Simulation summary

1. a-InGaZnO4, Zn atom (bonded to 4 O; 2.64 Å from the defect) at interstitial H (charge -1; as a hydroxyl; nearest metals Ga at 2.5 Å, Ga at 2.5 Å, Zn at 2.6 Å, Zn at 3.0 Å and In at 3.3 Å): HSE06 on r²SCAN geometries (remark: such values missed their lab check; a learned potential made the glass; it may ionize in a larger cell; metals trap two of the electrons, and in HSE06 such forms are almost never as stable as charge +1; includes a lasting rearrangement of the glass) C_Q(⁶⁷Zn) 21.9 MHz